Relaxed structures from a DFT study of interstitial Mg at the threading screw (c-type) dislocation in AlN (P63mc)

They can include metastable forms and reference structures, such as a clean host or a free molecule. Learned potentials proposed many of the starting structures, and made any amorphous part.

The defect in the dipole's cell (Al336MgN336, charge +1, net moment 1 μB), relaxed in r2SCAN:
673
Lattice="17.0646 -18.8737 2.4891 20.2065 18.8737 -2.4891 0 0 9.9566" pbc="T T T"
N 26.65 11.679 -1.413
N 15.874 14.323 -1.358
N 17.387 11.671 -1.337
N 20.464 11.699 -1.207
N 23.557 11.7 -1.234
N 18.92 14.414 -1.117
N 22.018 14.408 -1.06
Al 14.23 9.894 -1.015
Al 26.672 9.883 -0.863
Al 15.793 7.227 -0.812
Al 17.352 9.886 -0.761
Al 15.811 12.542 -0.831
N 20.464 17.116 -0.823
Al 25.093 7.217 -0.721
Al 23.555 9.902 -0.681
Al 25.125 12.582 -0.674
Al 18.888 7.197 -0.631
Al 21.989 7.207 -0.599
Al 20.448 9.898 -0.647
Al 18.904 12.593 -0.632
Al 22.012 12.592 -0.577
Al 17.329 4.509 -0.536
Al 23.522 4.523 -0.472
Al 17.349 15.285 -0.54
Al 20.424 4.51 -0.435
Al 20.465 15.285 -0.408
Al 18.87 1.815 -0.201
Al 21.948 1.82 -0.172
Al 25.009 1.834 -0.238
N 4.929 4.516 -0.115
Al 17.297 -0.879 0.118
Al 20.403 -0.88 0.119
Al 1.831 0.887 0.069
Al 4.917 0.886 0.08
Al 32.878 0.861 0.138
Al 36.008 0.876 0.1
N 7.988 4.624 0.097
Al 14.109 -0.922 0.211
Al 23.485 -0.877 0.18
Al 7.952 0.929 0.249
N 9.34 2.084 0.179
N 32.825 4.474 0.171
N 27.932 -2.056 0.278
Al 26.516 -0.917 0.405
N 9.599 7.215 0.411
Al 15.763 -3.581 0.508
Al 6.466 3.6 0.477
N 11.071 -4.51 0.604
Al 25.055 -3.594 0.583
N 11.16 4.514 0.595
N 11.151 9.896 0.56
N 29.746 -4.481 0.698
Al 11.063 1.5 0.681
N 29.709 4.435 0.693
Al 12.665 -3.534 0.832
Al 29.662 -1.594 0.8
Al 7.983 6.355 0.813
N 12.708 7.211 0.77
Al 26.596 -6.341 0.925
Al 31.339 3.479 0.86
Al 9.452 3.78 0.886
N 28.191 7.171 0.897
N 14.258 9.899 0.885
Al 28.043 -3.761 1.023
N 12.869 1.967 1.046
N 26.639 9.869 1.036
N 7.986 -4.49 1.056
N 31.474 -1.95 1.057
N 14.275 4.558 1.11
N 15.812 7.213 1.088
N 17.365 9.895 1.136
N 15.827 12.58 1.061
Al 11.135 -6.291 1.183
N 9.573 -1.738 1.222
N 26.591 4.508 1.183
Al 11.118 6.31 1.177
N 25.068 7.199 1.175
N 23.54 9.902 1.219
N 25.1 12.594 1.228
Al 9.577 -8.996 1.324
Al 29.735 -6.299 1.289
N 4.912 -4.476 1.343
Al 29.79 6.257 1.278
N 18.893 7.185 1.268
N 21.981 7.194 1.302
Al 12.673 9.002 1.329
N 20.448 9.901 1.253
N 18.913 12.613 1.267
N 22.005 12.606 1.322
N 17.332 4.477 1.363
N 23.511 4.493 1.428
N 17.365 15.328 1.351
Al 9.572 -3.619 1.511
N 6.443 -1.775 1.523
N 28.009 1.814 1.499
N 20.421 4.481 1.466
Al 28.228 8.975 1.476
Al 14.233 11.688 1.473
N 20.467 15.309 1.49
Al 8.023 -6.302 1.554
Al 31.362 -3.696 1.607
N 34.406 -1.726 1.584
N 15.754 1.749 1.599
Al 12.698 3.685 1.569
Al 14.231 6.348 1.587
Al 15.788 9.008 1.628
N 3.366 -1.767 1.655
N 18.855 1.773 1.7
N 21.942 1.782 1.729
N 24.983 1.799 1.661
Al 28.17 3.696 1.709
Al 26.643 6.329 1.675
Al 25.1 8.998 1.734
Al 17.353 11.684 1.743
Al 26.66 11.651 1.67
Al 15.781 14.378 1.707
Al 17.325 6.3 1.829
Al 18.893 8.991 1.808
Al 21.995 9.001 1.848
Al 23.559 11.692 1.845
Al 6.479 -3.608 1.913
Al 15.758 3.608 1.932
Al 20.43 6.301 1.936
Al 23.533 6.314 1.895
Al 20.451 11.695 1.869
N 17.293 -0.929 2.013
N 20.412 -0.919 2.021
N 1.818 0.93 1.967
N 4.918 0.933 1.984
N 35.966 0.94 1.99
Al 25.062 3.638 2.031
Al 18.896 14.393 1.957
Al 22.014 14.383 2.018
Al 3.37 -3.597 2.067
N 14.086 -0.978 2.132
N 23.514 -0.916 2.086
N 7.956 0.941 2.112
N 32.724 1.036 2.065
Al 18.862 3.606 2.103
Al 21.963 3.614 2.134
Al 7.897 -0.886 2.22
Al 32.811 -0.901 2.244
Al 10.681 -0.721 2.205
Al 14.12 0.947 2.204
N 18.886 -14.367 2.314
N 18.868 -3.608 2.284
N 21.982 -3.604 2.319
Al 4.909 -0.908 2.326
N 26.561 -0.901 2.27
Al 35.972 -0.902 2.348
Al 29.166 0.715 2.34
Al 20.471 17.073 2.255
N 15.762 -14.368 2.39
N 15.749 -3.62 2.403
Al 1.816 -0.905 2.357
Al 17.294 0.911 2.361
Al 20.393 0.914 2.41
Al 23.462 0.923 2.432
Al 26.419 0.924 2.4
N 10.979 0.996 2.441
N 6.483 3.626 2.382
N 17.324 -11.683 2.503
N 20.436 -11.67 2.482
N 18.879 -8.984 2.525
N 17.319 -6.299 2.503
N 20.431 -6.288 2.46
N 25.095 -3.602 2.49
N 29.552 -0.972 2.493
N 23.53 -11.635 2.61
N 15.768 -9.005 2.631
N 21.986 -8.967 2.566
N 23.546 -6.288 2.569
N 14.203 -11.687 2.678
N 14.208 -6.346 2.696
N 12.638 -3.688 2.737
Al 15.732 -1.77 2.744
Al 18.855 -1.78 2.693
Al 21.958 -1.779 2.731
Al 3.373 1.788 2.659
Al 34.417 1.788 2.724
N 9.557 3.701 2.744
N 8.029 6.334 2.713
Al 17.339 -15.289 2.847
Al 20.438 -15.289 2.842
N 25.103 -8.979 2.754
N 26.648 -6.299 2.827
Al 6.449 1.789 2.769
N 31.294 3.666 2.771
N 12.642 -9.004 2.884
Al 20.421 -4.475 2.942
N 28.171 -3.635 2.907
Al 25.044 -1.777 2.885
Al 14.241 -15.298 2.995
Al 18.888 -12.591 3.023
N 11.074 -11.701 2.988
Al 17.323 -4.479 2.983
Al 23.522 -4.476 3.045
Al 9.498 1.855 3.042
Al 4.92 4.492 2.961
Al 15.788 -12.594 3.118
Al 21.98 -12.58 3.079
Al 17.34 -9.896 3.143
Al 20.432 -9.881 3.113
Al 18.882 -7.181 3.083
Al 21.975 -7.171 3.12
N 11.087 -6.312 3.083
N 11.158 6.285 3.077
Al 23.518 -9.862 3.236
N 9.537 -9.003 3.222
Al 15.792 -7.208 3.199
N 29.765 -6.298 3.184
Al 14.241 -4.544 3.185
Al 28.131 -1.81 3.219
Al 7.983 4.529 3.229
Al 32.912 4.536 3.209
N 29.738 6.29 3.181
N 12.708 8.98 3.229
Al 14.234 -9.896 3.32
Al 25.069 -7.187 3.307
Al 12.727 -1.965 3.327
Al 12.677 -12.599 3.357
Al 26.595 -4.506 3.352
N 9.432 -3.729 3.38
N 31.333 -3.652 3.45
Al 31.4 1.948 3.358
N 28.195 8.982 3.376
N 14.27 11.675 3.374
Al 26.632 -9.873 3.49
Al 12.681 -7.21 3.479
N 7.964 -6.336 3.454
N 12.665 3.523 3.466
N 14.246 6.276 3.482
Al 9.567 7.2 3.482
N 15.81 8.979 3.527
Al 11.127 -9.908 3.621
Al 28.182 -7.191 3.61
N 28.061 3.762 3.556
N 26.597 6.346 3.572
N 25.079 9.003 3.633
Al 11.124 9.892 3.64
N 17.385 11.669 3.639
N 26.642 11.667 3.57
N 15.874 14.351 3.605
Al 11.105 -4.521 3.669
Al 11.074 4.503 3.693
N 17.344 6.27 3.727
N 18.91 8.974 3.707
N 21.997 8.99 3.748
N 23.556 11.703 3.745
Al 9.572 -7.216 3.84
Al 29.753 -4.518 3.773
N 6.441 -3.577 3.823
N 10.971 -1.374 3.804
N 15.778 3.563 3.822
Al 29.757 4.522 3.774
N 20.439 6.277 3.835
N 23.526 6.289 3.795
N 20.467 11.692 3.77
N 29.619 1.413 3.873
N 25.059 3.596 3.935
Al 12.661 7.195 3.86
N 18.936 14.394 3.859
N 22.027 14.405 3.919
N 3.354 -3.571 3.966
N 18.875 3.575 4
N 21.97 3.58 4.032
Al 28.218 7.204 3.968
Al 14.229 9.884 3.965
N 7.92 -0.867 4.067
N 32.899 -0.74 4.13
N 14.112 0.864 4.118
Al 26.665 9.879 4.119
Al 15.811 12.555 4.123
Al 7.976 -4.598 4.172
Al 9.297 -2.06 4.204
Mg 31.043 -1.74 4.222
N 4.901 -0.873 4.226
N 35.996 -0.863 4.237
N 26.541 0.903 4.247
Al 14.189 4.489 4.163
Al 15.771 7.193 4.166
Al 17.344 9.878 4.213
N 20.502 17.104 4.154
N 1.82 -0.873 4.254
N 17.297 0.877 4.253
N 20.412 0.884 4.308
N 23.505 0.889 4.329
Al 12.433 1.761 4.272
Al 26.584 4.623 4.299
Al 18.877 7.191 4.345
Al 25.077 7.236 4.261
Al 20.445 9.893 4.331
Al 23.549 9.907 4.299
Al 18.908 12.581 4.345
Al 25.125 12.585 4.305
Al 4.912 -4.501 4.421
Al 27.93 2.082 4.363
Al 17.3 4.497 4.44
Al 21.981 7.206 4.381
Al 22.013 12.591 4.401
Al 17.375 15.264 4.427
Al 20.414 4.505 4.543
Al 23.515 4.521 4.506
N 15.803 -1.825 4.639
N 18.893 -1.807 4.592
N 22.016 -1.8 4.632
Al 34.387 -1.776 4.633
N 3.412 1.818 4.558
Al 15.691 1.804 4.617
N 34.525 1.873 4.605
Al 20.476 15.277 4.568
N 17.328 -15.251 4.746
N 20.44 -15.255 4.742
Al 3.367 -1.806 4.74
Al 6.448 -1.808 4.66
N 6.542 1.814 4.67
N 20.448 -4.489 4.843
N 25.183 -1.788 4.791
Al 18.842 1.811 4.77
Al 21.95 1.82 4.813
Al 25.033 1.839 4.784
N 14.21 -15.235 4.884
N 18.889 -12.57 4.923
N 17.334 -4.505 4.882
N 23.577 -4.482 4.949
N 9.725 1.859 4.901
N 4.957 4.507 4.863
N 15.773 -12.566 5.016
N 21.996 -12.562 4.979
N 17.337 -9.89 5.042
N 20.444 -9.874 5.014
N 18.89 -7.188 4.983
N 22.002 -7.174 5.021
Al 1.857 0.889 5.043
Al 17.337 -17.082 5.148
N 23.549 -9.863 5.135
N 15.793 -7.227 5.097
N 14.269 -4.62 5.08
Al 17.34 -0.881 5.086
Al 20.437 -0.879 5.097
Al 4.96 0.883 5.068
Al 36.052 0.897 5.051
N 8.07 4.521 5.119
N 32.944 4.65 5.103
N 12.656 -12.538 5.244
N 14.216 -9.878 5.217
N 25.117 -7.182 5.205
N 26.699 -4.483 5.242
N 12.914 -2.082 5.161
N 28.476 -1.73 5.195
Al 14.301 -0.926 5.237
Al 23.558 -0.871 5.164
Al 8.15 0.923 5.176
Al 33.065 0.909 5.178
N 31.649 2.119 5.201
Al 26.751 -0.867 5.346
Al 18.891 -14.388 5.392
N 26.668 -9.879 5.388
N 12.653 -7.213 5.381
Al 18.887 -3.575 5.363
Al 21.992 -3.573 5.396
N 9.614 7.203 5.38
Al 15.793 -14.387 5.474
N 11.094 -9.898 5.522
N 28.232 -7.193 5.509
Al 20.437 -6.271 5.539
Al 15.79 -3.596 5.468
Al 6.492 3.583 5.472
N 11.156 9.888 5.539
Al 17.346 -11.691 5.582
Al 20.437 -11.681 5.56
Al 18.89 -8.981 5.602
Al 21.982 -8.968 5.647
Al 17.343 -6.285 5.577
Al 23.54 -6.269 5.65
N 11.093 -4.512 5.569
Al 25.104 -3.567 5.586
N 11.183 4.508 5.587
Al 14.246 -11.674 5.748
Al 23.521 -11.662 5.698
Al 15.803 -9.002 5.71
N 9.543 -7.209 5.74
N 29.824 -4.505 5.678
Al 11.187 -1.503 5.657
Al 29.923 1.54 5.665
N 29.736 4.506 5.666
Al 25.085 -8.977 5.832
Al 14.271 -6.353 5.789
Al 9.588 3.531 5.808
Al 8.024 6.298 5.783
N 12.705 7.196 5.757
Al 26.646 -6.285 5.9
Al 12.8 -3.778 5.866
Al 28.241 -3.56 5.932
Al 31.476 3.84 5.869
N 28.187 7.2 5.871
N 14.26 9.884 5.864
Al 12.684 -9 5.961
N 9.381 -1.967 6.016
N 14.263 4.488 6.046
N 26.647 9.897 6.019
N 15.847 12.538 6.023
Al 11.133 -11.685 6.073
Al 11.134 -6.308 6.147
N 7.975 -4.556 6.076
N 15.806 7.19 6.061
N 17.369 9.875 6.111
N 12.678 1.735 6.214
N 28.12 1.923 6.194
N 26.6 4.548 6.197
Al 11.116 6.288 6.167
N 18.896 7.18 6.245
N 25.072 7.213 6.16
N 20.452 9.897 6.232
N 23.543 9.908 6.199
N 18.921 12.6 6.248
N 25.111 12.607 6.204
Al 9.579 -8.997 6.299
Al 29.748 -6.293 6.272
N 4.914 -4.471 6.321
N 31.465 -1.83 6.332
N 17.334 4.479 6.342
Al 29.78 6.304 6.263
N 21.986 7.192 6.281
Al 12.675 8.989 6.308
N 22.012 12.608 6.301
N 17.385 15.302 6.338
N 20.431 4.478 6.443
N 23.525 4.484 6.406
Al 14.243 11.67 6.446
Al 9.551 -3.684 6.54
N 34.497 -1.783 6.533
N 15.806 1.777 6.521
Al 12.677 3.617 6.499
Al 14.226 6.301 6.54
Al 28.23 8.997 6.456
N 20.479 15.306 6.468
Al 8.017 -6.343 6.557
Al 31.371 -3.66 6.554
N 3.391 -1.766 6.641
N 6.495 -1.746 6.556
Al 15.787 8.99 6.601
Al 26.682 11.688 6.648
N 18.881 1.775 6.67
N 21.983 1.779 6.71
N 25.102 1.772 6.676
Al 28.173 3.676 6.658
Al 26.649 6.353 6.668
Al 25.106 9.014 6.715
Al 17.367 11.656 6.721
Al 15.855 14.282 6.71
Al 29.964 -1.009 6.782
Al 17.327 6.299 6.807
Al 18.898 8.984 6.786
Al 22.001 9 6.826
Al 20.461 11.69 6.849
Al 23.569 11.699 6.823
Al 6.487 -3.603 6.893
N 1.87 0.928 6.943
Al 15.766 3.611 6.909
Al 20.435 6.299 6.914
Al 23.541 6.312 6.87
Al 18.919 14.379 6.939
N 17.379 -17.044 7.041
Al 3.378 -3.596 7.049
N 17.34 -0.928 6.991
N 20.445 -0.918 6.997
N 4.972 0.934 6.963
N 33.165 0.906 7.026
N 36.086 0.933 6.953
Al 25.085 3.63 7.009
Al 22.028 14.385 6.996
N 14.296 -0.942 7.102
N 23.566 -0.917 7.056
N 8.173 0.98 7.096
Al 18.871 3.607 7.076
Al 21.976 3.612 7.113
Al 8.126 -0.945 7.167
Al 32.977 -0.922 7.167
Al 11.571 0.71 7.192
N 30.311 0.737 7.197
Al 14.353 0.886 7.212
Al 20.49 17.071 7.232
N 18.906 -14.364 7.293
N 18.886 -3.607 7.263
N 22 -3.603 7.295
Al 1.844 -0.906 7.334
Al 4.951 -0.906 7.31
N 26.762 -0.936 7.253
Al 36.021 -0.909 7.304
Al 17.336 0.914 7.333
Al 26.708 0.979 7.326
N 15.798 -14.347 7.373
N 20.441 -6.289 7.438
N 15.774 -3.621 7.375
N 11.269 -1.007 7.424
Al 20.423 0.916 7.384
Al 23.528 0.922 7.401
N 6.507 3.623 7.367
N 17.341 -11.673 7.481
N 20.451 -11.673 7.461
N 18.889 -8.983 7.502
N 21.997 -8.976 7.545
N 17.331 -6.298 7.478
N 23.555 -6.287 7.548
N 25.119 -3.596 7.478
N 23.556 -11.667 7.593
N 14.238 -11.632 7.649
N 15.783 -8.987 7.61
Al 3.413 1.788 7.634
N 25.109 -8.989 7.728
N 14.226 -6.329 7.689
N 12.696 -3.702 7.725
Al 18.884 -1.779 7.675
Al 21.986 -1.776 7.705
Al 6.527 1.772 7.704
Al 34.599 1.787 7.736
Al 31.718 1.865 7.688
N 9.616 3.685 7.713
N 31.366 3.688 7.727
N 8.042 6.343 7.675
Al 17.36 -15.284 7.827
Al 20.457 -15.29 7.819
N 26.661 -6.32 7.79
N 28.235 -3.655 7.827
Al 15.805 -1.786 7.765
Al 25.099 -1.755 7.83
N 12.649 -8.987 7.863
Al 20.434 -4.475 7.92
Al 4.934 4.485 7.943
Al 14.268 -15.261 7.956
Al 18.899 -12.589 8.001
N 11.089 -11.671 7.981
N 11.092 -6.284 8.048
Al 17.339 -4.483 7.958
Al 23.534 -4.473 8.027
Al 12.755 -1.857 8.03
Al 15.803 -12.574 8.09
Al 21.993 -12.59 8.06
Al 17.348 -9.888 8.122
Al 20.44 -9.884 8.092
Al 18.89 -7.181 8.061
Al 21.983 -7.175 8.098
N 11.163 6.308 8.068
Al 23.53 -9.882 8.211
N 9.54 -8.977 8.2
Al 15.805 -7.197 8.186
N 29.777 -6.306 8.175
Al 14.271 -4.526 8.212
Al 8.013 4.543 8.158
Al 32.943 4.522 8.238
N 29.733 6.245 8.165
N 12.71 8.994 8.207
Al 12.732 -12.506 8.348
Al 14.251 -9.863 8.3
Al 25.076 -7.196 8.278
Al 26.621 -4.529 8.274
Al 9.528 1.964 8.302
N 14.266 11.687 8.347
N 9.584 -3.526 8.437
Al 28.064 -1.943 8.414
N 12.819 3.725 8.368
N 14.286 6.332 8.441
N 28.198 8.969 8.356
Al 26.635 -9.886 8.465
Al 12.686 -7.194 8.453
N 8.003 -6.275 8.452
N 31.415 -3.737 8.45
Al 9.568 7.203 8.466
N 15.819 9 8.502
Al 11.129 -9.882 8.604
Al 28.185 -7.199 8.589
N 28.125 3.549 8.568
N 26.625 6.302 8.562
N 25.09 8.994 8.612
Al 11.12 9.888 8.618
Al 11.176 -4.502 8.668
Al 11.147 4.52 8.653
N 17.355 6.282 8.709
N 18.915 8.978 8.687
N 22 8.991 8.726
Al 9.588 -7.191 8.831
Al 29.761 -4.53 8.752
N 6.471 -3.561 8.784
N 29.856 -1.254 8.769
N 11.283 1.365 8.788
N 15.808 3.577 8.819
Al 29.8 4.456 8.752
N 20.446 6.279 8.813
N 23.533 6.287 8.769
Al 12.678 7.212 8.827
N 3.372 -3.569 8.947
N 25.057 3.587 8.905
N 32.964 -0.86 9.047
Al 30.033 0.59 8.967
N 18.891 3.577 8.976
N 21.976 3.582 9.011
Al 28.229 7.187 8.957
Al 8.057 -4.486 9.131
N 8.136 -0.863 9.081
N 14.334 0.864 9.06
Al 31.571 -2.037 9.174
Al 9.808 -1.761 9.234
N 1.838 -0.874 9.234
N 4.954 -0.872 9.203
N 36.013 -0.87 9.209
N 17.348 0.877 9.232
N 26.544 0.867 9.247
Al 12.955 2.057 9.191
Al 14.271 4.598 9.163
N 20.419 0.882 9.281
N 23.487 0.878 9.293
Al 26.622 4.552 9.254
Al 4.942 -4.488 9.397
N 3.377 1.818 9.533
Al 6.553 -1.8 9.576
N 18.855 -1.808 9.575
N 21.963 -1.808 9.604
Al 34.457 -1.804 9.637
N 6.457 1.83 9.599
N 34.432 1.812 9.636
Al 27.951 1.947 9.604
N 17.351 -15.251 9.729
N 20.458 -15.255 9.719
Al 3.4 -1.803 9.711
N 15.721 -1.811 9.667
N 25.043 -1.816 9.724
N 31.295 1.741 9.662
Al 15.798 1.81 9.66
N 20.424 -4.493 9.82
N 14.24 -15.247 9.866
N 18.891 -12.567 9.901
N 17.305 -4.498 9.861
N 23.532 -4.501 9.925
N 12.541 -1.862 9.887
N 15.778 -12.56 9.991
N 22 -12.568 9.96
N 17.329 -9.88 10.022
N 20.438 -9.876 9.992
N 18.876 -7.185 9.963
N 21.986 -7.182 9.998
Al 17.4 -17.084 10.129
N 23.54 -9.873 10.108
N 15.766 -7.198 10.083
N 14.188 -4.521 10.103
N 12.674 -12.55 10.25
N 14.212 -9.874 10.2
N 25.084 -7.218 10.177
N 26.594 -4.599 10.172
Al 18.865 -3.576 10.341
Al 15.811 -14.377 10.445
Al 18.906 -14.384 10.371
N 26.664 -9.88 10.367
N 12.637 -7.206 10.351
Al 21.964 -3.577 10.374
Al 20.44 -11.682 10.538
N 11.09 -9.903 10.502
N 28.214 -7.198 10.491
Al 20.425 -6.273 10.517
Al 17.347 -11.684 10.56
Al 18.885 -8.979 10.581
Al 21.977 -8.972 10.622
Al 17.329 -6.277 10.56
Al 23.521 -6.283 10.623
Al 14.255 -11.67 10.739
Al 23.525 -11.668 10.667
Al 15.792 -8.985 10.692
N 9.545 -7.203 10.728
Al 25.071 -8.995 10.809
Al 14.228 -6.299 10.762
Al 12.678 -8.993 10.94
Al 11.128 -11.697 11.049
N 17.338 -17.056 12.031
